r²SCAN predicts that SnAl2Co8Mn4Si (space group C2/m) (remark: doubtful: it includes the strain energy of another functional's geometry) has an energy of mixing from Mn2Co4AlSn and Mn2Co4AlSi in the R-3m structure of 6.376 meV/atom.